{"compound": "ScTiAl", "space_group": "I4/mmm", "method": "a learned potential, on a structure that the potential relaxed and DFT didn't", "volume after relaxation with a machine-learning interatomic potential instead of DFT [Å3/atom]": 19.83, "energy of formation ΔEf from a machine-learned interatomic potential at the geometry optimized with that potential rather than DFT [eV per atom]": -0.238, "MLIP energy above competing phases (MLIP-relaxed structure, no DFT relaxation) [meV/atom]": 108}
{"compound": "trigonal Rh11 Ti1", "space_group": "P-3m1, No. 164", "method": "r2SCAN", "volume per atom [Å3/atom]": 13.8}
{"compound": "ThZrBi", "space_group": "I4/mmm", "system": "(116) surface", "method": "r2SCAN+rVV10", "surface energy σ [J m⁻²]": 1.40}
{"compound": "(013) orthorhombic Hf2 Se3 surface", "space_group": "Fddd, No. 70", "method": "r2SCAN", "vacuum work function [eV]": 3.75}
{"compound": "Pb2CdS3", "space_group": "P21/m", "method": "r2SCAN+rVV10", "bulk modulus K [GPa]": 66}
{"compound": "monoclinic Ni3 O8 Zn2", "space_group": "C2/m, No. 12", "method": "r2SCAN+U", "formation energy per atom [eV per atom]": -1.04}
{"compound": "orthorhombic Al1 In2 N3", "space_group": "Cmc21, No. 36", "method": "G0W0 with spin-orbit coupling", "calculated band-gap energy [eV]": 2.24}
{"compound": "tetragonal Co4 Li3 Sc5", "space_group": "P4/mmm, No. 123", "method": "r2SCAN", "net spin moment [μB/atom]": 0.11}
{"compound": "Be2GeO4", "space_group": "P-1", "method": "HSE06", "calculated band-gap energy [eV]": 5.42}
{"compound": "tetragonal Ba2 O8 Re1 V1", "space_group": "I-4, No. 82", "method": "r2SCAN", "net spin moment [μB/atom]": 0.00}
{"compound": "(010) orthorhombic Cs2 Mg1 Te2 surface", "space_group": "Ibam, No. 72", "method": "r2SCAN", "valence band maximum below the vacuum level [eV]": 3.59}
{"compound": "CaYGaGeO6", "space_group": "Pm", "system": "(100) surface", "method": "r2SCAN", "surface energy σ [J m⁻²]": 1.47}
{"compound": "Nb3Sb2Te5", "space_group": "Pn-3m", "method": "HSE06", "calculated band-gap energy [eV]": 1.14}
{"compound": "ZnC2O4", "space_group": "P21/c", "method": "r2SCAN", "mass density [g/cm^3]": 3.50, "energy above the lowest-energy combination of other phases [meV/atom]": 81, "cohesion energy [eV per atom]": 5.34}
{"compound": "monoclinic Dy2 O4", "space_group": "C2/m, No. 12", "method": "r2SCAN", "volume per atom [Å3/atom]": 12.8}
{"compound": "pyrochlore mercury pyroantimonate", "method": "HSE06", "calculated band-gap energy [eV]": 1.48}